Computed values

crystal  space group  case  method  remark  migration energy Em for 3D diffusion of H_i [eV]
tetragonal BaWO4  -  ion: H, by: interstitial, directions: 3  r2SCAN (on a learned potential's structures, which DFT didn't relax again where its forces were small, with any size correction from that potential's own relaxations)  -  0.41
spinel-type Li2MoO4  -  ion: H, by: interstitial, directions: 3  r2SCAN+U (on a learned potential's structures, which DFT didn't relax again where its forces were small, with any size correction from that potential's own relaxations)  -  0.13
Mg2ZnO3  C2/m  ion: H, by: interstitial, directions: 3  r2SCAN (on a learned potential's structures, which DFT didn't relax again where its forces were small, with any size correction from that potential's own relaxations)  here with no correction for the supercell's size  0.59
anatase TiO2  -  ion: H, by: interstitial, directions: 3  r2SCAN (on a learned potential's structures, which DFT didn't relax again where its forces were small, with any size correction from that potential's own relaxations)  -  1.09
calcite-type AlBO3  -  ion: H, by: interstitial, directions: 3  r2SCAN (on a learned potential's structures, which DFT didn't relax again where its forces were small, with any size correction from that potential's own relaxations)  -  1.14
Sm3ReO8  P21/c  -  r2SCAN (on a learned potential's structures, which DFT didn't relax again where its forces were small, with any size correction from that potential's own relaxations)  here with no correction for the supercell's size  1.12
Zn2SiO4 phase II  -  ion: H, by: interstitial, directions: 3  r2SCAN (on a learned potential's structures, which DFT didn't relax again where its forces were small, with any size correction from that potential's own relaxations)  -  1.22
rock-salt BaO  Fm-3m  ion: H, by: interstitial, directions: 3  r2SCAN (on a learned potential's structures, which DFT didn't relax again where its forces were small, with any size correction from that potential's own relaxations)  -  0.72